Calculated properties

GaAl2 (P-3m1) by PBEsol -> volume 16.5 Å³/atom